Relaxed structures from a DFT study of these cases:
- an O vacancy with 2 N in place of 2 O beside it near the interface of amorphous HfO2 on amorphous In2O3
- an O vacancy near the interface of amorphous HfO2 on amorphous In2O3

They can include metastable forms and reference structures, such as a clean host or a free molecule. Learned potentials proposed many of the starting structures, and made any amorphous part.

A periodic cell (Hf40In52N2O155, charge +3, net moment 1 μB), relaxed in r2SCAN:
249
Lattice="11 0 0 0 11 0 0 0 26.2338" pbc="T T T"
O 7.745 3.716 0.035
O 10.886 9.511 0.006
O 9.554 7.192 0.32
Hf 7.726 8.129 0.252
O 5.797 9.412 0.323
O 10.982 4.568 0.407
Hf 5.79 5.376 0.354
O 4.039 6.326 0.436
In 1.872 5.631 0.494
O 1.025 0.853 0.565
In 9.79 0.228 0.673
O 7.692 0.92 0.754
O 2.715 3.662 0.978
O 2.749 9.72 1.088
In 4.129 8.204 1.275
In 5.697 0.301 1.432
In 0.737 2.896 1.394
O 3.764 1.272 1.597
O 6.684 6.992 1.596
O 8.654 9.412 1.646
O 9.876 1.993 1.931
In 10.813 8.299 1.857
O 1.678 7.239 1.98
In 7.887 2.852 2.077
O 5.614 4.53 2.141
In 2.108 0.16 2.462
O 6.092 1.959 2.692
In 4.205 3.036 2.706
O 0.994 4.749 2.88
O 0.228 10.133 3.034
O 8.193 4.663 3.193
O 1.331 1.95 3.287
O 4.354 7.446 3.309
In 7.513 9.242 3.322
O 5.623 10.178 3.297
In 6.332 6.013 3.464
In 10.132 5.346 3.556
In 2.407 6.398 3.717
O 10.082 7.455 3.69
In 10.274 1.473 3.97
O 8.243 1.98 4.13
O 3.52 4.509 4.14
O 7.146 7.625 4.456
O 2.682 10.552 4.501
In 6.328 0.937 4.624
In 1.616 3.583 4.614
O 4.318 1.998 4.669
In 4.268 9.04 4.778
O 10.446 3.465 4.861
In 0.793 9.542 4.996
O 7.907 10.428 4.963
O 2.282 8.023 5.17
In 8.15 3.716 5.324
O 6.333 5.067 5.408
O 1.327 5.587 5.505
In 8.918 7.551 5.579
O 10.736 0.441 5.696
O 9.209 5.537 5.651
In 4.773 3.695 5.833
In 3.205 0.85 6.14
O 6.674 2.447 6.237
O 5.101 10.689 6.172
O 1.846 2.562 6.429
O 10.363 8.847 6.454
O 4.598 7.916 6.615
In 9.005 10.537 6.667
In 10.802 4.809 6.785
In 2.626 6.718 6.886
O 4.125 5.19 7.212
In 5.966 6.339 7.153
O 7.55 7.89 7.158
In 0.339 1.579 7.531
O 4.21 2.31 7.499
O 9.792 3.108 7.588
O 1.895 10.883 7.618
In 5.694 9.361 7.845
In 6.042 1.409 7.93
O 1.491 4.979 8.09
O 7.414 10.767 8.091
O 10.136 0.069 8.395
O 9.802 5.986 8.417
O 1.582 7.673 8.405
In 2.935 3.607 8.503
In 0.44 9.368 8.53
O 7.19 5.17 8.6
O 4.721 10.928 9.05
In 8.177 7.222 9.053
O 5.92 7.711 9.142
O 1.522 2.123 9.349
In 9.013 4 9.31
In 0.592 6.162 9.504
In 2.714 0.335 9.61
O 6.508 2.306 9.738
O 9.606 8.78 9.651
In 8.643 10.801 9.971
O 4.071 4.319 10.065
In 6.078 4.363 10.175
O 1.433 9.906 10.394
O 9.431 1.797 10.521
O 10.682 4.494 10.48
In 5.531 0.828 10.934
O 6.71 10.075 10.923
In 0.41 2.599 11.113
O 7.93 4.224 11.215
O 7.91 7.221 11.175
In 5.755 7.965 11.204
O 3.562 1.207 11.377
O 0.543 7.027 11.372
O 3.626 7.363 11.451
In 9.692 8.189 11.731
O 1.925 4.136 11.855
In 3.661 5.327 11.854
O 5.776 5.821 11.874
In 1.986 8.561 11.878
O 9.043 10.243 12.074
In 8.406 2.473 12.23
O 6.69 1.352 12.594
In 0.188 5.28 12.602
In 7.685 5.658 12.764
O 0.906 1.366 12.859
O 10.243 3.489 12.917
In 2.925 2.368 13.027
O 5.939 8.738 13.184
O 0.176 8.89 13.185
In 7.215 10.392 13.189
O 4.336 3.89 13.328
O 9.418 6.682 13.364
O 3.14 9.222 13.474
In 10.372 10.791 13.56
O 9.156 1.526 13.987
O 7.152 4.094 14.287
O 0.802 6.324 14.35
O 1.585 3.683 14.361
O 3.66 1.103 14.646
Hf 0.071 2.481 14.675
Hf 4.615 8.3 14.66
In 2.239 10.507 14.773
N 3.928 6.3 14.935
Hf 10.443 7.799 14.943
O 9.044 9.409 14.874
Hf 5.169 4.274 15.08
O 6.954 0.408 15.18
O 0.478 0.448 15.256
Hf 7.954 2.406 15.504
O 9.715 3.699 15.56
Hf 2.015 5.261 15.553
O 6.294 8.117 15.738
O 1.125 8.711 15.667
N 3.374 6.954 16.007
O 3.884 9.748 16.012
Hf 5.003 0.624 16.153
O 5.883 2.623 16.182
O 3.453 3.909 16.199
O 9.213 6.625 16.332
O 9.221 1.113 16.518
Hf 8.264 10.35 16.624
O 0.958 2.422 16.678
O 5.96 5.376 16.691
Hf 7.214 7.069 17.073
Hf 9.606 4.776 17.248
O 0.879 5.247 17.163
Hf 2.369 8.527 17.241
O 8.096 3.294 17.379
O 10.201 9.897 17.352
O 6.161 10.462 17.359
Hf 0.138 0.707 17.533
O 3.788 1.122 17.685
Hf 2.674 2.838 17.754
O 1.743 10.383 17.798
O 8.185 8.622 17.885
Hf 6.405 4.035 18.103
O 0.786 7.604 18.155
O 7.848 5.552 18.422
O 4.538 3.416 18.573
O 8.147 10.887 18.776
O 6.122 7.645 18.924
Hf 10.155 8.599 18.935
O 10.465 4.418 18.983
O 3.378 8.99 19.046
O 1.547 1.53 19.052
O 10.117 1.578 19.099
Hf 6.586 9.691 19.143
Hf 1.115 5.82 19.321
Hf 3.008 0.051 19.421
O 3.068 6.255 19.413
O 2.119 3.895 19.455
O 9.065 7.277 19.981
O 5.018 10.673 19.982
Hf 0.256 2.921 20.158
O 6.167 4.515 20.162
Hf 7.23 6.413 20.335
O 10.454 9.986 20.3
Hf 3.914 7.634 20.436
Hf 8.916 0.671 20.464
Hf 4.182 3.627 20.535
O 0.466 7.502 20.58
O 7.197 1.862 20.674
O 3.725 1.679 20.783
O 7.24 10.212 21.095
O 0.384 4.943 21.184
O 1.99 10.696 21.206
O 8.537 5.117 21.321
O 9.601 2.506 21.413
O 5.535 6.997 21.358
Hf 5.686 0.769 21.618
Hf 0.841 9.125 21.78
Hf 7.49 3.531 21.896
O 3.247 4.737 21.899
Hf 9.946 6.53 21.893
O 1.15 2.475 21.975
O 2.736 8.066 21.955
O 7.859 7.54 22.106
O 5.388 2.864 22.208
O 9.326 0.151 22.438
O 10.028 8.536 22.674
Hf 2.509 1.082 22.816
O 4.27 10.93 22.761
Hf 8.107 9.572 22.919
Hf 1.375 4.435 22.992
O 6.419 4.933 23.044
O 0.749 6.499 23.132
Hf 10.252 1.786 23.337
Hf 6.382 6.934 23.393
O 6.799 0.421 23.532
O 8.231 2.939 23.639
Hf 4.451 4.43 23.594
O 6.179 8.943 23.64
O 0.834 0.59 23.802
O 3.009 2.85 23.781
O 4.476 6.505 23.77
O 1.18 9.05 23.833
O 10.835 3.651 24
O 9.37 6.252 23.956
Hf 2.588 7.327 23.979
O 2.535 5.23 24.49
Hf 5.008 10.32 24.583
Hf 10.479 7.875 24.733
O 8.596 9.013 24.827
O 3.137 0.479 24.862
O 3.517 8.924 24.94
O 9.351 1.183 25.071
Hf 7.401 1.802 25.133
In 9.415 4.664 25.3
O 6.89 6.599 25.338
O 5.067 3.857 25.436
Hf 1.756 10.163 25.547
O 5.476 1.107 25.629
O 1.28 7.323 25.601
In 3.579 2.273 25.869

A periodic cell (Hf40In52N2O155, charge +6), relaxed in HSE06:
249
Lattice="11 0 0 0 11 0 0 0 26.2338" pbc="T T T"
O 7.607 3.735 0.035
O 10.895 9.541 0.058
Hf 5.707 5.431 0.321
Hf 7.616 8.206 0.323
O 5.721 9.45 0.346
O 3.949 6.405 0.374
O 0.941 0.859 0.541
O 2.327 3.697 0.472
O 9.478 7.302 0.458
In 9.658 0.201 0.663
O 7.615 0.946 0.713
In 1.857 5.702 0.749
O 10.546 4.586 0.891
O 2.844 9.984 0.997
In 0.64 2.806 1.258
In 3.942 8.269 1.313
In 5.649 0.328 1.462
O 6.61 6.946 1.538
O 3.754 1.501 1.648
O 8.573 9.49 1.69
In 10.844 8.386 1.926
O 9.82 1.904 1.95
O 1.841 7.521 2.011
In 7.895 2.849 2.068
O 5.505 4.567 2.085
In 2.098 0.237 2.468
O 6.162 1.938 2.74
O 1.309 4.997 2.771
In 4.358 3.041 2.899
In 10.181 5.243 2.993
O 8.159 4.702 3.116
O 0.303 10.129 3.08
O 1.311 2.063 3.183
O 4.385 7.516 3.322
O 5.608 10.246 3.338
In 6.277 6.089 3.417
In 7.492 9.369 3.404
O 10.228 7.242 3.585
In 2.43 6.552 3.793
In 10.307 1.619 4.018
O 8.295 2.111 4.194
O 3.607 4.541 4.214
O 7.326 7.619 4.342
In 1.687 3.684 4.535
O 2.745 10.656 4.486
O 10.538 3.714 4.593
In 6.41 1.042 4.714
O 4.441 2.057 4.771
In 4.308 9.138 4.794
In 0.905 9.665 5.047
O 7.935 10.555 4.985
In 8.132 3.89 5.229
O 6.316 5.16 5.318
O 2.377 8.124 5.255
In 9.097 7.452 5.422
O 1.478 5.639 5.554
O 10.766 0.498 5.679
In 4.802 3.787 5.939
O 9.115 5.511 5.96
In 3.272 0.922 6.163
O 5.165 10.794 6.207
O 1.842 2.517 6.273
O 6.707 2.605 6.282
O 10.433 8.834 6.339
O 4.761 8.012 6.578
In 9.098 10.491 6.646
In 10.91 4.83 6.715
In 2.787 6.735 6.913
In 6.143 6.444 7.04
O 7.721 7.956 7.066
O 4.319 5.314 7.303
In 0.449 1.578 7.531
O 4.226 2.382 7.572
O 9.997 3.134 7.607
O 2.006 10.867 7.624
In 5.828 9.461 7.795
In 6.125 1.499 7.928
O 7.531 10.858 8.049
O 1.627 4.898 8.082
O 10.299 0.003 8.354
O 1.72 7.618 8.429
O 10.005 5.982 8.451
In 0.617 9.327 8.535
O 7.334 5.281 8.574
In 3.041 3.611 8.709
In 8.416 7.251 8.895
O 6.074 7.844 9.112
O 4.853 10.976 9.072
In 9.13 4.086 9.247
O 1.643 2.061 9.373
In 0.775 6.067 9.51
In 2.839 0.279 9.623
O 9.795 8.761 9.639
O 6.495 2.467 9.716
In 8.846 10.788 9.914
O 4.16 4.585 10.129
In 6.174 4.555 10.115
O 1.677 9.75 10.396
O 9.509 1.751 10.488
O 10.767 4.437 10.501
O 6.98 10.259 10.843
In 5.654 0.925 10.887
In 0.481 2.516 11.092
O 8.143 7.16 11.063
In 6.307 8.155 11.085
O 7.978 4.277 11.208
O 3.682 1.235 11.35
O 0.746 6.932 11.376
In 9.886 8.079 11.69
O 2.006 4.036 11.837
O 5.867 6.025 11.88
In 3.757 5.206 12.048
In 2.048 8.503 12.013
In 8.471 2.494 12.124
O 9.227 10.093 12.082
O 6.735 1.464 12.587
In 0.3 5.16 12.58
O 0.865 1.173 12.789
In 7.731 5.65 12.796
O 3.511 7.107 12.821
O 10.274 3.373 12.884
O 6.056 9.038 12.965
In 2.979 2.1 13.085
In 7.455 10.591 13.126
O 9.542 6.559 13.305
O 0.295 8.652 13.287
O 3.146 9.588 13.347
O 4.313 3.785 13.469
In 10.551 10.563 13.577
O 9.137 1.343 13.888
Hf 4.661 8.297 14.077
O 1.58 3.303 14.229
O 7.177 3.977 14.336
Hf 10.972 2.228 14.545
O 0.863 5.982 14.487
O 3.661 1.04 14.816
O 9.243 9.29 14.925
Hf 10.504 7.544 14.987
O 6.072 7.286 15.144
In 2.35 10.28 15.101
O 7.054 0.291 15.164
Hf 5.277 3.958 15.16
O 0.599 0.343 15.309
Hf 7.992 2.288 15.46
O 9.822 3.605 15.518
Hf 1.554 4.549 15.728
N 3.791 6.354 15.723
O 4.258 9.511 15.712
O 1.283 8.403 15.831
O 9.075 6.393 16.093
Hf 5.079 0.375 16.175
O 5.922 2.387 16.171
O 3.375 3.967 16.289
O 9.346 1.092 16.448
N 3.414 7.012 16.507
Hf 8.363 10.266 16.588
O 1.037 2.588 16.674
O 5.878 5.111 16.733
Hf 7.058 6.923 16.851
Hf 9.506 4.717 17.191
O 0.543 5.344 17.223
O 8.085 3.191 17.323
O 8.191 8.446 17.421
O 10.268 9.938 17.442
O 6.31 10.318 17.379
Hf 0.173 0.701 17.52
O 3.827 0.919 17.698
Hf 2.795 2.663 17.84
Hf 1.918 8.296 17.764
O 1.795 10.285 17.812
Hf 6.467 3.919 18.197
O 0.182 7.559 18.265
O 7.826 5.554 18.35
O 5.972 7.497 18.543
O 4.596 3.259 18.623
O 8.28 10.524 18.852
O 1.547 1.45 19.012
O 10.293 4.3 19.012
O 2.528 6.539 19.003
Hf 9.745 8.795 19.048
O 10.09 1.489 19.089
Hf 6.558 9.437 19.193
O 2.091 3.849 19.443
Hf 0.718 5.779 19.378
O 3.136 8.88 19.411
Hf 3.02 10.924 19.52
O 8.113 8.088 19.885
O 5.039 10.612 19.93
Hf 0.206 2.852 20.133
O 6.094 4.557 20.127
Hf 7.055 6.479 20.286
O 10.406 10.046 20.433
Hf 8.831 0.667 20.488
O 7.131 1.913 20.531
Hf 4.146 3.573 20.546
Hf 3.599 7.254 20.62
O 10.88 7.438 20.647
O 3.652 1.599 20.767
O 5.494 7.425 21.142
O 0.338 4.862 21.212
O 8.494 5.243 21.175
O 7.19 10.306 21.158
O 1.901 10.665 21.297
O 9.477 2.54 21.375
O 3.523 5.248 21.44
Hf 5.665 0.746 21.568
Hf 7.462 3.586 21.808
Hf 0.654 9.121 21.855
O 0.91 2.402 22.003
O 2.41 7.965 21.981
O 5.405 2.906 22.118
Hf 9.777 6.504 22.189
O 7.844 7.499 22.229
O 9.263 0.203 22.466
Hf 2.46 1.111 22.73
O 4.242 10.983 22.749
O 6.339 5.11 22.822
O 9.911 8.553 22.837
Hf 1.236 4.398 23.016
Hf 8.041 9.637 22.993
O 2.985 3.09 23.127
O 0.611 6.455 23.173
Hf 10.175 1.823 23.328
Hf 4.387 4.585 23.445
Hf 6.284 7.056 23.408
O 6.745 0.49 23.55
O 8.15 3.009 23.588
O 4.361 6.681 23.6
O 6.126 9.048 23.657
O 0.783 0.613 23.819
O 1.044 9.03 23.936
Hf 2.443 7.35 24.053
O 10.791 3.684 24.159
O 9.293 6.251 24.181
O 2.561 5.257 24.254
Hf 4.928 10.392 24.593
O 3.083 0.735 24.775
Hf 10.387 7.939 24.905
O 3.382 9.062 24.88
O 8.514 9.1 24.925
O 9.301 1.261 25.085
Hf 7.339 1.849 25.107
O 4.978 3.958 25.262
O 6.775 6.685 25.307
In 9.321 4.669 25.46
Hf 1.679 10.371 25.482
O 5.418 1.157 25.664
O 1.145 7.119 25.657
In 3.651 2.373 25.923

A periodic cell (Hf40In52N2O155, charge +5, net moment 1 μB), relaxed in HSE06:
249
Lattice="11 0 0 0 11 0 0 0 26.2338" pbc="T T T"
O 7.609 3.713 0.037
O 10.897 9.515 0.055
Hf 5.706 5.415 0.319
Hf 7.623 8.179 0.313
O 5.726 9.436 0.349
O 3.949 6.389 0.381
O 0.934 0.838 0.543
O 2.329 3.681 0.483
O 9.48 7.276 0.45
In 9.661 0.181 0.663
O 7.614 0.926 0.714
In 1.859 5.688 0.751
O 10.536 4.564 0.892
O 2.845 9.969 1.005
In 0.635 2.789 1.253
In 3.946 8.257 1.31
In 5.64 0.322 1.455
O 6.608 6.935 1.539
O 3.748 1.493 1.632
O 8.581 9.469 1.683
In 10.837 8.372 1.923
O 9.814 1.888 1.952
O 1.837 7.513 2.009
In 7.89 2.84 2.068
O 5.504 4.56 2.09
In 2.094 0.231 2.466
O 6.156 1.929 2.737
O 1.299 4.996 2.771
In 4.346 3.031 2.886
In 10.169 5.238 2.995
O 8.147 4.696 3.119
O 0.294 10.123 3.072
O 1.309 2.06 3.182
O 4.378 7.511 3.327
O 5.598 10.241 3.331
In 6.264 6.087 3.424
In 7.486 9.371 3.39
O 10.212 7.237 3.582
In 2.421 6.552 3.793
In 10.3 1.621 4.019
O 8.286 2.113 4.197
O 3.601 4.534 4.204
O 7.31 7.627 4.335
In 1.677 3.686 4.535
O 2.73 10.66 4.491
O 10.532 3.71 4.589
In 6.4 1.036 4.717
O 4.434 2.05 4.764
In 4.299 9.137 4.8
In 0.885 9.667 5.041
O 7.932 10.556 4.973
In 8.119 3.892 5.234
O 2.359 8.13 5.247
O 6.307 5.17 5.337
In 9.068 7.46 5.427
O 1.472 5.642 5.552
O 10.768 0.51 5.683
In 4.798 3.784 5.926
O 9.116 5.514 5.939
In 3.265 0.925 6.168
O 5.144 10.771 6.196
O 1.845 2.538 6.282
O 6.699 2.598 6.284
O 10.402 8.847 6.319
O 4.732 8.001 6.586
In 9.091 10.51 6.644
In 10.9 4.85 6.726
In 2.77 6.756 6.915
In 6.111 6.436 7.095
O 7.692 7.946 7.079
O 4.283 5.299 7.298
In 0.452 1.604 7.547
O 4.226 2.387 7.565
O 9.999 3.152 7.62
O 2.001 10.909 7.649
In 5.809 9.463 7.814
In 6.119 1.513 7.952
O 7.517 10.87 8.032
O 1.616 4.95 8.09
O 10.281 0.039 8.355
O 9.988 5.991 8.444
O 1.71 7.669 8.423
O 7.327 5.267 8.598
In 0.617 9.383 8.571
In 3.051 3.661 8.673
In 8.405 7.263 8.907
O 6.013 7.826 9.11
O 4.85 10.995 9.074
In 9.135 4.079 9.284
O 1.655 2.117 9.384
In 0.751 6.13 9.506
O 9.792 8.789 9.625
In 2.853 0.345 9.651
O 6.513 2.444 9.746
In 8.829 10.829 9.92
O 4.177 4.571 10.121
In 6.195 4.524 10.161
O 1.662 9.832 10.417
O 9.54 1.805 10.502
O 10.779 4.491 10.508
O 6.975 10.213 10.803
In 5.684 0.89 10.931
O 8.124 7.186 11.038
In 0.511 2.589 11.118
In 6.256 8.131 11.096
O 8.005 4.267 11.247
O 3.717 1.257 11.387
O 0.707 6.999 11.366
In 9.843 8.137 11.689
O 2.01 4.082 11.886
O 5.886 5.994 11.876
In 3.762 5.255 12.016
In 2.024 8.558 12.017
O 9.241 10.186 12.044
In 8.525 2.496 12.194
O 6.818 1.396 12.598
In 0.26 5.231 12.572
O 3.579 7.219 12.606
O 0.948 1.308 12.839
In 7.714 5.637 12.848
O 10.317 3.43 12.929
O 6.029 9.04 12.964
In 2.99 2.183 13.109
In 7.489 10.515 13.203
O 9.483 6.626 13.298
O 0.242 8.749 13.262
O 3.087 9.568 13.435
O 4.327 3.84 13.452
In 10.581 10.694 13.519
O 9.218 1.394 13.952
Hf 4.631 8.287 14.115
O 7.177 3.98 14.33
O 1.613 3.524 14.364
O 0.821 6.185 14.381
Hf 0.082 2.338 14.658
O 3.662 1.099 14.834
O 9.11 9.358 14.835
Hf 10.439 7.669 14.968
O 6.149 7.341 15.127
O 7.036 0.314 15.181
Hf 5.264 3.955 15.173
In 2.335 10.315 15.178
O 0.556 0.338 15.288
N 3.602 6.532 15.338
Hf 8.025 2.294 15.495
O 9.743 3.576 15.534
Hf 1.838 4.993 15.622
O 4.27 9.551 15.728
O 1.19 8.452 15.845
O 9.106 6.42 16.109
Hf 5.08 0.404 16.184
O 5.951 2.416 16.224
O 3.439 3.916 16.286
N 3.138 6.898 16.336
O 9.299 1.065 16.535
Hf 8.327 10.273 16.59
O 1.008 2.377 16.684
O 5.864 5.137 16.712
Hf 7.048 6.923 16.839
O 0.644 5.211 17.143
Hf 9.545 4.722 17.171
O 8.103 3.213 17.363
O 8.154 8.451 17.438
O 10.254 9.855 17.374
O 6.307 10.354 17.41
Hf 0.161 0.647 17.545
O 3.803 0.926 17.699
Hf 1.98 8.227 17.73
Hf 2.734 2.665 17.774
O 1.812 10.243 17.784
Hf 6.449 3.92 18.163
O 0.229 7.474 18.248
O 7.824 5.556 18.343
O 4.58 3.235 18.609
O 5.97 7.491 18.565
O 8.307 10.497 18.862
O 10.326 4.303 18.994
O 2.585 6.494 19.013
Hf 9.775 8.743 19.003
O 1.541 1.414 19.051
O 10.088 1.471 19.11
Hf 6.582 9.42 19.19
O 2.079 3.827 19.429
Hf 0.773 5.73 19.378
O 3.114 8.855 19.424
Hf 3.018 10.912 19.5
O 8.153 8.054 19.886
O 5.04 10.583 19.931
Hf 0.212 2.826 20.134
O 6.103 4.523 20.118
Hf 7.075 6.45 20.252
O 10.441 10.001 20.387
Hf 8.841 0.632 20.491
Hf 4.148 3.538 20.512
O 7.143 1.87 20.561
Hf 3.621 7.233 20.616
O 10.917 7.399 20.641
O 3.658 1.572 20.789
O 0.352 4.837 21.218
O 8.499 5.215 21.174
O 5.514 7.362 21.159
O 7.192 10.268 21.162
O 1.911 10.636 21.306
O 9.489 2.516 21.388
O 3.516 5.195 21.453
Hf 5.662 0.715 21.564
Hf 7.463 3.558 21.805
Hf 0.671 9.086 21.83
O 0.933 2.383 22.006
O 2.426 7.927 21.985
O 5.398 2.884 22.113
Hf 9.792 6.479 22.171
O 7.861 7.48 22.233
O 9.29 0.16 22.459
Hf 2.468 1.075 22.738
O 6.354 5.065 22.846
O 9.93 8.526 22.824
O 4.252 10.947 22.759
Hf 1.247 4.367 23.025
Hf 8.051 9.6 22.987
O 2.983 3.035 23.226
O 0.614 6.426 23.183
Hf 10.183 1.794 23.329
Hf 4.393 4.55 23.434
Hf 6.295 7.02 23.393
O 6.758 0.456 23.556
O 8.155 2.981 23.59
O 4.372 6.648 23.602
O 6.137 9.012 23.666
O 0.79 0.595 23.833
O 1.057 9.007 23.93
Hf 2.455 7.323 24.051
O 10.797 3.654 24.166
O 9.298 6.226 24.171
O 2.568 5.237 24.258
Hf 4.939 10.361 24.599
O 3.091 0.687 24.787
Hf 10.398 7.909 24.892
O 3.392 9.026 24.897
O 8.529 9.073 24.919
O 9.303 1.232 25.084
Hf 7.342 1.821 25.102
O 4.981 3.944 25.268
O 6.78 6.662 25.306
In 9.318 4.646 25.452
Hf 1.682 10.338 25.483
O 5.418 1.142 25.656
O 1.151 7.099 25.657
In 3.639 2.362 25.889

A periodic cell (Hf40In52N2O155, charge +4), relaxed in HSE06:
249
Lattice="11 0 0 0 11 0 0 0 26.2338" pbc="T T T"
O 7.738 3.659 0.013
O 10.872 9.525 0.04
Hf 5.627 5.484 0.331
Hf 7.658 8.158 0.285
O 3.89 6.422 0.392
O 9.483 7.238 0.379
O 5.711 9.451 0.35
O 0.957 0.88 0.535
O 10.821 4.561 0.537
In 9.714 0.212 0.667
O 7.654 0.899 0.728
In 1.72 5.652 0.714
O 2.597 3.694 0.851
O 2.732 9.876 1.043
In 0.681 2.84 1.298
In 3.953 8.266 1.317
In 5.668 0.333 1.442
O 3.759 1.378 1.612
O 6.585 6.995 1.563
O 8.598 9.434 1.675
O 9.838 1.947 1.945
In 10.8 8.366 1.888
O 1.737 7.412 2.027
In 7.899 2.87 2.055
O 5.536 4.589 2.097
In 2.091 0.221 2.47
O 6.125 1.988 2.692
In 4.255 3.059 2.757
O 1.078 4.929 2.851
O 0.247 10.164 3.059
O 1.311 2.031 3.216
O 8.181 4.699 3.152
O 4.333 7.529 3.327
O 5.613 10.258 3.335
In 6.327 6.057 3.431
In 7.485 9.338 3.364
In 10.133 5.345 3.477
O 10.136 7.425 3.666
In 2.406 6.496 3.772
In 10.279 1.55 3.992
O 3.54 4.544 4.142
O 8.259 2.076 4.164
O 7.227 7.644 4.392
O 2.693 10.622 4.505
In 1.651 3.638 4.564
In 6.354 1.015 4.653
O 4.369 2.058 4.698
O 10.509 3.557 4.771
In 4.27 9.116 4.803
In 0.823 9.613 5.01
O 7.919 10.521 4.971
O 2.306 8.094 5.228
In 8.106 3.817 5.288
O 6.318 5.138 5.374
O 1.402 5.617 5.535
In 8.974 7.556 5.527
O 10.757 0.497 5.692
O 9.236 5.543 5.655
In 4.77 3.762 5.864
In 3.237 0.91 6.154
O 5.111 10.761 6.192
O 1.85 2.549 6.341
O 6.673 2.542 6.257
O 10.371 8.882 6.398
O 4.667 7.989 6.612
In 9.059 10.572 6.653
In 10.861 4.812 6.757
In 2.686 6.751 6.9
In 6.013 6.403 7.145
O 7.61 7.893 7.134
O 4.192 5.267 7.236
In 0.419 1.601 7.549
O 4.217 2.388 7.534
O 9.904 3.13 7.616
O 1.962 10.919 7.661
In 5.748 9.436 7.845
In 6.071 1.478 7.938
O 7.47 10.842 8.039
O 1.554 4.962 8.098
O 10.228 0.064 8.382
O 9.899 5.969 8.392
O 1.641 7.673 8.412
In 3.018 3.669 8.622
O 7.261 5.227 8.602
In 0.556 9.393 8.565
In 8.323 7.234 8.967
O 5.934 7.785 9.141
O 4.796 10.978 9.069
In 9.076 4.02 9.31
O 1.617 2.141 9.377
In 0.661 6.155 9.495
O 9.737 8.771 9.629
In 2.803 0.356 9.656
O 6.482 2.393 9.739
In 8.765 10.815 9.938
O 4.134 4.572 10.089
In 6.145 4.456 10.18
O 1.609 9.845 10.419
O 9.505 1.816 10.501
O 10.722 4.518 10.496
O 6.911 10.149 10.803
In 5.652 0.84 10.938
In 0.485 2.628 11.114
O 8.061 7.186 11.071
O 7.973 4.22 11.232
In 6.12 8.053 11.153
O 3.689 1.256 11.382
O 0.666 7.025 11.359
In 9.795 8.15 11.707
O 1.976 4.137 11.856
O 5.875 5.92 11.886
In 3.731 5.293 11.996
In 2.017 8.576 12.015
O 9.2 10.205 12.044
In 8.504 2.467 12.22
O 3.658 7.307 12.44
O 6.811 1.338 12.588
In 0.236 5.262 12.576
O 0.937 1.347 12.814
In 7.732 5.607 12.82
O 10.294 3.462 12.92
O 5.995 8.97 13.011
In 2.979 2.231 13.097
In 7.442 10.446 13.232
O 9.457 6.645 13.299
O 0.212 8.788 13.254
O 4.355 3.841 13.388
O 3.053 9.537 13.496
In 10.567 10.746 13.489
O 9.228 1.424 13.969
Hf 4.582 8.286 14.245
O 1.638 3.576 14.349
O 7.178 4.001 14.305
O 0.77 6.216 14.37
Hf 0.111 2.402 14.653
O 3.659 1.131 14.801
O 9.057 9.364 14.825
Hf 10.473 7.717 14.976
Hf 5.235 4.029 15.142
N 3.612 6.476 15.135
O 7.026 0.339 15.18
In 2.311 10.367 15.2
O 0.53 0.38 15.261
O 6.184 7.594 15.322
Hf 8.022 2.31 15.501
O 9.738 3.589 15.539
Hf 1.93 5.123 15.6
O 1.202 8.501 15.811
O 4.237 9.639 15.799
Hf 5.066 0.481 16.154
O 5.942 2.488 16.199
O 9.122 6.472 16.158
N 3.119 6.903 16.182
O 3.453 3.895 16.258
O 9.263 1.06 16.564
Hf 8.345 10.267 16.581
O 0.999 2.365 16.678
O 5.882 5.209 16.679
Hf 7.135 6.955 16.892
O 0.676 5.217 17.137
Hf 9.573 4.729 17.182
O 10.271 9.852 17.299
O 8.104 3.218 17.361
O 6.331 10.458 17.418
Hf 0.165 0.65 17.534
Hf 2.164 8.205 17.642
O 8.188 8.486 17.598
O 3.807 0.977 17.682
Hf 2.725 2.703 17.754
O 1.839 10.241 17.766
Hf 6.439 3.947 18.121
O 0.385 7.513 18.201
O 7.812 5.514 18.341
O 4.574 3.275 18.602
O 6.154 7.572 18.738
O 8.358 10.445 18.918
O 1.549 1.431 19.037
O 10.355 4.319 18.981
O 2.727 6.469 18.975
Hf 9.913 8.72 18.976
O 10.1 1.476 19.102
Hf 6.554 9.555 19.157
Hf 0.876 5.749 19.306
O 2.096 3.855 19.411
O 3.222 8.866 19.394
Hf 3.013 10.938 19.476
O 5.045 10.676 19.903
O 8.889 7.364 19.98
Hf 0.222 2.851 20.122
O 6.126 4.518 20.121
Hf 7.143 6.41 20.272
O 10.486 10.001 20.381
Hf 8.895 0.618 20.506
Hf 4.161 3.562 20.509
O 7.181 1.838 20.605
Hf 3.629 7.253 20.638
O 0.359 7.448 20.656
O 3.667 1.614 20.797
O 7.184 10.216 21.128
O 0.34 4.888 21.166
O 5.489 7.196 21.225
O 8.489 5.138 21.272
O 1.961 10.662 21.27
O 9.554 2.485 21.39
Hf 5.671 0.736 21.585
O 3.422 5.128 21.556
Hf 7.464 3.53 21.847
Hf 0.767 9.099 21.829
Hf 9.839 6.556 21.948
O 1.04 2.438 21.962
O 5.384 2.871 22.127
O 7.803 7.551 22.133
O 2.597 8.017 22.09
O 9.283 0.154 22.462
O 9.951 8.538 22.72
Hf 2.496 1.091 22.751
O 4.26 10.946 22.761
O 6.357 5.006 22.914
Hf 1.28 4.421 22.97
Hf 8.043 9.587 22.963
O 0.628 6.458 23.172
Hf 10.221 1.789 23.32
O 2.991 2.987 23.439
Hf 6.339 6.973 23.394
O 6.768 0.433 23.533
Hf 4.395 4.524 23.495
O 8.191 2.949 23.6
O 4.425 6.594 23.729
O 6.137 8.974 23.687
O 0.815 0.589 23.793
O 1.064 9.012 23.926
O 10.814 3.655 24.039
O 9.269 6.247 24.006
Hf 2.495 7.325 24.09
O 2.542 5.231 24.324
Hf 4.958 10.353 24.602
O 3.103 0.642 24.82
Hf 10.403 7.866 24.793
O 3.407 9.025 24.931
O 8.544 9.031 24.87
O 9.339 1.201 25.066
Hf 7.388 1.809 25.12
O 5.004 3.949 25.333
In 9.361 4.659 25.32
O 6.806 6.633 25.332
Hf 1.681 10.304 25.495
O 5.45 1.154 25.635
O 1.157 7.173 25.656
In 3.624 2.354 25.871
